Relaxed structures from a DFT study of AlH3(N(CH3)3) adsorbed on Al-terminated RuAl(100) precovered with 1.9 chd per nm²

They can include metastable forms and reference structures, such as a clean host or a free molecule. Learned potentials proposed many of the starting structures, and made any amorphous part.

A slab (Al73C21H36NRu54), relaxed in rev-vdW-DF2 with the first 72 atoms held:
185
Lattice="12.6974 0 0 0 12.6974 0 0 0 32.5" pbc="T T F"
Al 0 0 6
Al 4.233 0 6
Al 8.465 0 6
Al 2.116 2.116 6
Al 6.349 2.116 6
Al 10.581 2.116 6
Al 0 4.233 6
Al 4.233 4.233 6
Al 8.465 4.233 6
Al 2.116 6.349 6
Al 6.349 6.349 6
Al 10.581 6.349 6
Al 0 8.465 6
Al 4.233 8.465 6
Al 8.465 8.465 6
Al 2.116 10.581 6
Al 6.349 10.581 6
Al 10.581 10.581 6
Ru 2.116 0 7.496
Ru 6.349 0 7.496
Ru 10.581 0 7.496
Ru 0 2.116 7.496
Ru 4.233 2.116 7.496
Ru 8.465 2.116 7.496
Ru 2.116 4.233 7.496
Ru 6.349 4.233 7.496
Ru 10.581 4.233 7.496
Ru 0 6.349 7.496
Ru 4.233 6.349 7.496
Ru 8.465 6.349 7.496
Ru 2.116 8.465 7.496
Ru 6.349 8.465 7.496
Ru 10.581 8.465 7.496
Ru 0 10.581 7.496
Ru 4.233 10.581 7.496
Ru 8.465 10.581 7.496
Al 0 0 8.993
Al 4.233 0 8.993
Al 8.465 0 8.993
Al 2.116 2.116 8.993
Al 6.349 2.116 8.993
Al 10.581 2.116 8.993
Al 0 4.233 8.993
Al 4.233 4.233 8.993
Al 8.465 4.233 8.993
Al 2.116 6.349 8.993
Al 6.349 6.349 8.993
Al 10.581 6.349 8.993
Al 0 8.465 8.993
Al 4.233 8.465 8.993
Al 8.465 8.465 8.993
Al 2.116 10.581 8.993
Al 6.349 10.581 8.993
Al 10.581 10.581 8.993
Ru 2.116 0 10.489
Ru 6.349 0 10.489
Ru 10.581 0 10.489
Ru 0 2.116 10.489
Ru 4.233 2.116 10.489
Ru 8.465 2.116 10.489
Ru 2.116 4.233 10.489
Ru 6.349 4.233 10.489
Ru 10.581 4.233 10.489
Ru 0 6.349 10.489
Ru 4.233 6.349 10.489
Ru 8.465 6.349 10.489
Ru 2.116 8.465 10.489
Ru 6.349 8.465 10.489
Ru 10.581 8.465 10.489
Ru 0 10.581 10.489
Ru 4.233 10.581 10.489
Ru 8.465 10.581 10.489
Al 4.223 8.468 11.947
Al -0.001 0.01 11.976
Al 2.101 2.113 11.963
Al 6.343 2.116 11.964
Al 10.601 2.118 11.963
Al 4.247 4.231 11.958
Al 8.454 4.245 11.976
Al 12.695 4.23 11.975
Al 2.114 6.344 11.957
Al 6.36 6.34 11.973
Al 10.575 6.351 11.97
Al 8.484 8.462 11.989
Al 12.687 8.456 11.969
Al 2.134 10.587 11.962
Al 6.346 10.584 11.972
Al 10.562 10.581 11.959
Al 4.239 12.695 11.964
Al 8.466 12.695 11.978
Ru 10.587 0.021 13.512
Ru 4.227 2.119 13.5
Ru 8.475 2.124 13.457
Ru 2.121 4.228 13.52
Ru 10.554 4.222 13.501
Ru 4.262 6.341 13.501
Ru 2.086 8.473 13.493
Ru 6.359 8.463 13.461
Ru 10.598 8.463 13.537
Ru 0.008 10.58 13.456
Ru 4.251 10.582 13.53
Ru 8.425 10.616 13.532
Ru 2.094 12.685 13.525
Ru 12.685 2.074 13.586
Ru 6.38 4.276 13.583
Ru 8.436 6.319 13.562
Ru 0.004 6.388 13.558
Ru 6.381 12.648 13.557
Al 6.368 2.111 14.716
Al 12.674 4.236 14.741
Al 4.226 8.466 14.706
Al 10.565 10.597 14.708
Al 2.115 2.096 14.78
Al 4.253 4.237 14.772
Al 10.559 6.34 14.765
Al 2.145 6.369 14.751
Al 8.455 8.481 14.846
Al 2.109 10.566 14.842
Al 4.239 12.694 14.752
Al 10.546 2.118 14.868
Al 8.488 0.079 14.999
Al 8.466 4.158 15.04
Al 6.349 6.448 15.025
Al 0 8.562 15.032
Al 6.348 10.486 15.049
Al 12.677 12.589 15.007
H 6.558 1.532 16.659
H 4.423 7.968 16.674
H 10.795 11.058 16.711
C 0.372 8.996 17.039
C 8.579 0.726 17.052
C 9.958 2.829 17.124
C 8.763 3.701 17.061
C 6.404 7.063 17.081
C 7.86 9.108 17.11
C 1.546 9.908 17.091
C 6.681 10.018 17.054
C 0.089 11.953 17.075
C 9.848 1.452 17.163
C 7.698 7.738 17.193
C 1.387 11.279 17.165
H 10.758 0.869 17.325
H 10.946 3.272 17.29
H 2.546 9.494 17.26
H 8.856 9.524 17.299
H 2.276 11.902 17.316
H 8.585 7.116 17.361
C 7.352 1.558 17.459
H 9.001 4.676 17.525
C 5.207 7.94 17.487
H 0.656 8.017 17.468
H 6.958 10.988 17.504
C 11.599 11.07 17.504
H 0.121 0.209 17.629
H 6.419 6.107 17.627
H 8.635 12.476 17.615
H 6.678 3.598 17.744
C 7.617 3.026 17.847
H 11.019 9.003 17.817
H 4.632 10.004 17.838
C 5.546 9.385 17.887
C 11.935 9.617 17.88
H 6.82 1.058 18.288
H 4.645 7.454 18.304
H 11.061 11.541 18.347
H 7.879 3.045 18.921
H 5.858 9.371 18.949
H 12.235 9.601 18.945
H 2.017 10.141 20.118
H 3.153 11.529 20.116
H 1.218 0.363 20.321
H 0.146 11.62 20.301
C 2.617 10.804 20.755
C 0.721 12.297 20.946
H 3.343 10.207 21.322
H 0.041 0.09 21.653
N 1.725 11.513 21.7
H 12.675 9.3 21.753
H 3.049 0.471 21.955
C 2.521 12.416 22.564
Al 0.753 10.129 22.899
H 3.25 11.822 23.129
H 1.85 0.223 23.27
H 2.022 9.416 23.582
H 12.57 11.12 23.807
